{"compound": "Tb3FeB7", "space_group": "Cmcm", "method": "r²SCAN", "remark": "metallic, and in good metals electrons carry most of the heat", "bulk over shear modulus": 1.18, "longitudinal sound speed [km/s]": 6.71, "transverse sound speed [km/s]": 4.23, "mean sound speed [km/s]": 4.66, "Debye temperature [K]": 615, "minimum lattice thermal conductivity [W/(m K)]": 1.7}
{"compound": "IrTa₃N", "space_group": "Cmcm", "method": "r²SCAN", "energy of formation [eV per atom]": -0.83}
{"compound": "NpCs₄Br₇", "space_group": "C2/m", "method": "r2SCAN+rVV10", "net moment [μB per atom]": 0.33}
{"compound": "Be₂BiRbCl₈", "space_group": "R3̄", "method": "r2SCAN+rVV10", "electron mass (in the ab plane) [m_e]": 3.4, "electron mass (along c) [m_e]": 14}
{"compound": "IrSr₂Rb₂O₆", "space_group": "C2/m", "method": "r²SCAN", "mean Bader charge (Rb) [e]": 0.85, "mean Bader charge (Sr) [e]": 1.59, "mean Bader charge (Ir) [e]": 2.21, "mean Bader charge (O) [e]": -1.18}
{"compound": "InZn₂AgS₄", "space_group": "I4̄2m", "method": "r²SCAN", "distance to the next valence band [eV]": 0.00}
{"compound": "Au₄AgNi", "space_group": "P4/mmm", "method": "r²SCAN", "log moment slope with log volume": 2.84, "hydrostatic bulk modulus [GPa]": 144}
{"compound": "Ca5Al2Sn", "space_group": "I4/mcm", "method": "r²SCAN", "mean Bader basin volume (Ca) [Å³]": 17.7, "mean Bader basin volume (Al) [Å³]": 46.3, "mean Bader basin volume (Sn) [Å³]": 68.8}